Calculated properties

second variant of the Σ13(510) copper grain boundary with the atoms at the roomy site and the tight site removed / r2SCAN (our DFT code, on a learned potential's structure) / specific resistance AR: 0.1466 fΩ m²
P hopping along Ge(for Si³⁺)-O-Si⁴⁺ at a Si(001)/SiO2 interface, model B (across 2: Si-O-Si 125°) at -1.2% strain / PET-MAD (a learned potential) / defect formation energy E_form, taking the atom in crystalline silicon as the reference: 3.63 eV / reaction energy of the hop: 0.692 eV
H hopping along P(for O)-Si⁴⁺-O in amorphous SiO2, model E (around 31: Si-O-Si 120° and 120°) / r2SCAN (CP2K, on a learned potential's structure) / reaction energy of the hop: 2.33 eV / migration energy: 2.58 eV
O hopping along NH(for O)-Si⁴⁺-CH2(for O) in amorphous SiO2, model B (around 1: Si-O-Si 117° and 130°) at -2.1% strain / PET-MAD (a learned potential) / reaction energy of the hop: -2.25 eV / migration energy: 1.76 eV
B for Si in the film (site 7, with 6 Ti and 2 Si as neighbours) at a contact of amorphous Ti0.50Si0.50 on Si, sample 8 / r2SCAN (VASP, relaxed) / segregation energy relative to the bulk: -0.421 eV / change in electron Schottky barrier height: -0.0719 eV / change in volume relative to the undoped structure: -7.78 Å3
Sb substituting for Ge in plane 4 (site 6, 2 Ge and 2 Si neighbors) at the a-Ti0.50(Si,Ge)0.50/Si0.5Ge0.5 interface, wide sample 6 / r2SCAN / change in volume relative to the undoped structure: 7.79 Å3 / residual energy after dopant removal: 0.00073 eV / unsigned residual change in volume following dopant removal: 0.17 Å3
a Σ13(510) grain boundary in Cu, second form, with S in hole 2 / r2SCAN (our DFT code, on a learned potential's structure, coarse mesh) / segregation energy per point defect: -1.06 eV / boundary energy γ: 0.576 J/m²
Se for Si in plane 5 (site 1, with 4 Si as neighbours) at a contact of amorphous Ti0.50Si0.50 on Si, sample 23 / r2SCAN (VASP, relaxed) / segregation energy relative to the bulk: -0.201 eV / change in electron Schottky barrier height: -0.575 eV / change in volume relative to the undoped structure: 4.88 Å3
S-decorated (10-11) grain boundary of Ru (interstitial site no. 2) / r2SCAN / segregation energy per point defect: -1.29 eV / boundary energy γ: -1.00 J/m² / volume expansion per unit boundary area: 1.09 Å / specific resistance AR: 0.6729 fΩ m²
a Σ3(112) grain boundary in W with P in hole 1 and S for its roomy atom and S for its tight atom, in a 3-fold cell / LDA (CP2K, on a learned potential's structure) / specific resistance AR: 1.639 fΩ m²
As diffusion path Se–O–Si⁴⁺ across bridge 6 (∠Si–O–Si = 131°) in Si(110)/SiO2 interface model A with Se substituting for Si³⁺ / PET-MAD (a learned potential) / reaction energy of the hop: -1.02 eV / migration energy: 0 eV
N diffusion step at the interface between Si(001) and SiO2 (model B, +5.0% strain, Si²⁺→B→P pathway across site 32, B in place of O, P in place of Si⁴⁺, Si-O-Si 168°) / PET-MAD (a learned potential) / reaction energy of the hop: -0.205 eV / migration energy: 2.38 eV
O/Rh(111) adsorption system / HSE06 (our DFT code, free layers: 2, layers: 4) / O adsorption energy at 1/4 ML coverage: -2.06 eV / change in surface work function upon adsorption of 1/4 ML: 1.03 eV
silicon jump from O to O past the Ir-substituted Si⁴⁺ site in model D of the Si(110)–SiO2 interface (Si–O–Si bond angles 158° and 144° around site 29) / PET-MAD (a learned potential) / defect formation energy E_form, taking the atom in crystalline silicon as the reference: -0.363 eV / reaction energy of the hop: 0.231 eV
As_Si at the a-Y0.33Si0.67/Si contact (plane 3, site 3, 4 Si neighbours, sample 4) / a tunnelling model on r2SCAN (VASP, relaxed) / log10 of the specific contact resistivity in Ω·cm²: -9.41
O hopping along Si³⁺-S(for O)-Ge(for Si⁴⁺) at a Si(001)/SiO2 interface, model A (across 2: Si-O-Si 124°) / PET-MAD (a learned potential) / defect formation energy E_form, taking the atom in crystalline silicon as the reference: 1.76 eV / migration energy: 1.47 eV
Mo Σ3(111) GB + V_Mo (tight site, 2× cell) / PET-MAD (a learned potential) / segregation energy per point defect: -1.40 eV / boundary energy γ: 2.38 J/m² / volume expansion per unit boundary area: 0.228 Å
O2 on a monolayer of Pt on Ir(111), with oxygen at 3/8 ML, away from the pair / the mean of r2SCAN and BEEF-vdW / activation barrier for dissociation of O2: 0.83 eV / adsorption energy of dissociatively adsorbed O2: 0.54 eV / surface work function φ prior to O2 adsorption: 6.23 eV
oxidative addition of the Cl2HSi–NH2 bond to SiHCl / ωB97M-V (Psi4, def2-TZVPD) / prereactive complex binding energy: 74.30 kJ/mol / insertion barrier height: -17.57 kJ/mol / energy change of the reaction: -166.86 kJ/mol
Al hopping along Si⁰-Si²⁺-O at a rough Si(001)/SiO2 interface (entry 8: Si-Si 2.30 Å, Si-O-Si 132°) with charge +2 / r2SCAN (CP2K, relaxed, mesh: 1) / reaction energy of the hop: -0.446 eV / migration energy: 1.08 eV
In_Si at the a-Ti0.50Si0.50/Si contact (plane 4, site 2, 4 Si neighbours, sample 3) / a tunnelling model on r2SCAN (VASP, relaxed, force limit: 0.01, spin orbit: False) / log10 of the specific contact resistivity in Ω·cm²: -9.15
phosphorus diffusion via O-Si⁴⁺-O around site 130 in amorphous SiO2 model A (Si-O-Si bond angles of 156° and 130°) / r2SCAN (CP2K, on a learned potential's structure) / defect formation energy E_form, taking the atom in crystalline silicon as the reference: 3.41 eV / reaction energy of the hop: 1.76 eV
P_Si at the a-Co0.50Si0.50/Si contact (plane 5, site 3, 4 Si neighbours, sample 2) / r2SCAN (VASP, relaxed) / segregation energy relative to the bulk: -0.484 eV / change in electron Schottky barrier height: -1.13 eV / change in volume relative to the undoped structure: -0.686 Å3
As for Si in plane 4 (site 1, with 4 Si as neighbours) at a contact of amorphous Ti0.50Si0.50 on Si, wide sample 2 / r2SCAN (VASP, relaxed) / segregation energy relative to the bulk: -0.209 eV / change in electron Schottky barrier height: -0.181 eV / change in volume relative to the undoped structure: -0.717 Å3